* LaAgO2 (P63/mmc): r2SCAN formation energy per atom -2.37 eV atom⁻¹
* Mg5OSe4 (I-4m2): PBEsol (remark: without LO-TO splitting) highest optical phonon frequency at Γ 434 cm⁻¹
* ordered GaP0.875As0.125 (F-43m): PBEsol (remark: without LO-TO splitting) highest optical phonon frequency at Γ 360 cm⁻¹
* Mg2CdZnS4 (P3m1): PBEsol lowest optical-branch frequency at the BZ center (negative for an imaginary mode) 38.44 cm⁻¹, average high-frequency dielectric constant 5.070, κ_l,avg (300 K) 8.432 W/m·K, lattice thermal conductivity perpendicular to the c axis at room temperature 10.21 W/m·K, κ_L along the c axis at room temperature 4.876 W/m·K, isotopically pure lattice thermal conductivity κ_pure at room temperature, averaged over x, y and z 8.706 W/m·K
* HfNb3PdIn (P1): PET-MAD-S 1.6 (machine-learned potential) (remark: without LO-TO splitting) highest optical phonon frequency at Γ 214 cm⁻¹
* lead bismuth oxyiodide (I4mm): DSH optical absorption threshold at 10 per micron 3.579 eV, reflectivity R(λ = 589 nm) 19.04 %, n at 589 nm 2.549, imaginary refractive index (589 nm) 0.000, n at 193 nm 2.572, imaginary refractive index (193 nm) 1.876
* calcium hexafluoroplumbate (Fm-3m), at 4 GPa: r2SCAN (remark: without LO-TO splitting) highest optical phonon frequency at Γ 632 cm⁻¹
* YNb2Ge2 (I4/mmm): rSCAN average volume per atom 19.6 A^3/atom